HSE06 gives a Sb-for-Ag substitution (Sb_Ag) (6-fold site) in tetragonal Ag5Se4 (space group I4/m) (sublattice concentration 1/15) (remark: doubtful: it includes the strain energy of another functional's geometry) a substitution energy of -0.89 eV.

HSE06 predicts that an Au-for-Ir substitution (Au_Ir) (site 2 of 3) in orthorhombic Ir4FeY2P3 (space group C222) (sublattice concentration 1/12) has a substitution energy of 2.36 eV.

r²SCAN+SOC gives a P-for-Si substitution (P_Si) in tetragonal GeSiC (space group I-4m2) (sublattice concentration 1/10) (remark: doubtful: it includes the strain energy of another functional's geometry) a substitution energy of 1.09 eV.

PBEsol predicts that Al substituting for Si in Mn2FeSi (space group I4/mmm) (1 in 8) (remark: doubtful) has a substitution energy of 0.87 eV.

SevenNet-0 (machine-learned potential) predicts that an Os-for-Fe substitution (Os_Fe) (next to 7 Fe, 3 Ni and 4 P) in triclinic NiFe2P (space group P1) (sublattice concentration 1/16) has a substitution energy of 0.67 eV.

r²SCAN+rVV10 gives an Al-for-Sn substitution (Al_Sn) in rhombohedral SnPbS2 (space group R-3m) (sublattice concentration 1/7) a substitution energy of -0.52 eV.

rMS-RPBEl gives a La-for-Sr substitution (La_Sr) in orthorhombic Ga5Pd2Sr (space group Immm) (sublattice concentration 1/4) (remark: doubtful: it includes the strain energy of another functional's geometry) a substitution energy of -0.86 eV.

r²SCAN+SOC gives Sn substituting for In in InGaAl2Sb4 (space group P-42m) (1 in 6) (remark: doubtful: it includes the strain energy of another functional's geometry) a substitution energy of 0.39 eV.